According to PBEsol, MoO6Re (#127) has an E_form of -1.82 eV/atom.
According to PBEsol, In3Ga (Cmmm) has an E_form of 0.02 eV/atom.